First-principles data

With MACE-MPA-0 (machine-learned potential), we obtain for ZnAc2O4 (I4/mmm, No. 139) a bulk modulus K of 127 GPa.
With r2SCAN, we obtain for wurtzite InAs (P63mc, No. 186) (+1.6% uniaxial strain parallel to [0001]) an average strain perpendicular to the loading direction of -0.322 %.
With TPSS, we obtain for CaLiBi (I4/mmm, No. 139) (lattice fixed to that of CaMgBi) a calculated VBM–CBM gap of 0.00 eV.
Calculations on ordered In0.25Al0.5Ga0.25As0.5Sb0.5 (Pm, No. 6) (biaxial ε∥ = -1.5%, (010) plane) with GW (G₀W₀@r²SCAN) yield a calculated VBM–CBM gap of 0.84 eV.
Calculations on ScGa4AlSb6 (P3m1) with PBEsol (remark: doubtful: the cell is unstable against strain in DFT) yield an elastic stiffness c11 of 79.64 GPa, an elastic stiffness c12 of 36.75 GPa, an elastic stiffness c13 of 29.28 GPa, an elastic stiffness c33 of 99.88 GPa and an elastic stiffness c44 of -26.72 GPa.
Calculations on Cs3AsS3 (R3m, No. 160) with r²SCAN+D4 yield a lowest Γ-point phonon frequency excluding acoustic modes (imaginary reported as negative) of 43.06 cm^-1, a mean high-frequency relative permittivity of 3.779, a n_avg (long-wavelength limit, mean over directions) of 1.944 and a birefringence (ne − no) of -0.109.
Calculations on AuCu2SbS4 (I-42m, No. 121) (-2% uniaxial strain parallel to [001]) with PET-MAD-S 1.6 (machine-learned potential) (remark: without LO-TO splitting) yield a maximum zone-center phonon frequency (no LO-TO splitting) of 324 cm^-1.
Calculations on Nb2Ta2CN2 (Imm2, No. 44) with PBEsol yield a bulk modulus K of 299 GPa.
With r²SCAN+rVV10, we obtain for MgNb2B6 (P6/mmm, No. 191) an E_f of -0.61 eV per atom.
Calculations on ordered BaGa2Se0.5S1.5Te2 (Pm, No. 6) with PET-MAD-S 1.6 (machine-learned potential) yield an E_f of -1.16 eV per atom.
With r²SCAN+rVV10, we obtain for Mo3IrRuAl3 (P3m1, No. 156) a DOS within ~0.2 eV of EF of 0.390 states/eV per atom.
With PET-OMat-S (machine-learned potential), we obtain for ordered Hg0.5Zn0.5Te (P-4m2, No. 115) (biaxial ε∥ = -3%, (001) plane) a direction-averaged lattice contribution to the thermal conductivity at room temperature of 1.528 W/(m·K), a κL (⊥ c, 300 K) of 1.657 W/(m·K), a lattice contribution to the c-axis thermal conductivity at room temperature of 1.270 W/(m·K) and an orientation-averaged phonon thermal conductivity at room temperature for isotopically pure material of 1.539 W/(m·K).
Calculations on K2NbSbO6 (Fm-3m, No. 225) with PBEsol yield an average volume per atom of 12.6 Å³/atom.
With r2SCAN, we obtain for LiLa2NbO6 (P21/c, No. 14) (+4.5% [001]/[010] shear strain) a lowest Γ-point phonon frequency excluding acoustic modes (imaginary reported as negative) of 66.87 cm^-1.
With LAK, we obtain for ordered Ta0.5Nb0.5 (Fd-3m, No. 227) a calculated VBM–CBM gap of 0.00 eV.
Calculations on Cu2MnSnSSe3 (Cm, No. 8) with r²SCAN+rVV10 yield a calculated VBM–CBM gap of 0.00 eV.
With HSE06, we obtain for CaMg2Bi2 (P-3m1, No. 164) (biaxial ε∥ = +1.5%, (0001) plane) a calculated lowest direct band-gap energy E_dir of 0.854 eV.
Calculations on Ti2W (Cmcm, No. 63) with HSE06 (remark: doubtful: the k-mesh, or the interpolation on it, may be too coarse) yield a DOS within ~0.2 eV of EF of 0.741 states/eV per atom.
Calculations on TiNbS (P4/nmm, No. 129) with r²SCAN+D3(BJ) yield a lattice constant a of 3.311 angstrom, a unit-cell parameter c of 8.954 angstrom, a ρ of 5.847 g cm⁻³, an average nearest-neighbor distance of 2.509 angstrom and an average distance from S to its 5 nearest neighbors of 2.495 angstrom.
Calculations on ordered PtSe0.5S0.5 (Fmmm, No. 69) with PET-OMAD-S (machine-learned potential) yield an E_f of -0.35 eV per atom.
With HSE06, we obtain for AgSiP (R3m, No. 160) (remark: without LO-TO splitting) a maximum zone-center phonon frequency (no LO-TO splitting) of 529 cm^-1.
Calculations on ordered Ga0.25Al0.75As0.5P0.25Sb0.25 (Pm, No. 6) (biaxial ε∥ = -1%, (001) plane) with HSE06 yield a calculated VBM–CBM gap of 0.93 eV.
Calculations on Y6In2O (Fm-3m, No. 225) with PET-OMAD-S (machine-learned potential) yield a polycrystalline longitudinal elastic wave velocity vl of 4.343 km/s, a speed of sound (shear waves, polycrystal) of 2.459 km/s and a ΘD (elastic) of 280.9 K.
With PBEsol+DMFT, we obtain for Mn5Al (P4/mmm, No. 123) a largest screened d-shell local moment in the paramagnetic phase of 2.767 Bohr magnetons and a largest instantaneous d-shell moment m_inst of 3.181 Bohr magnetons.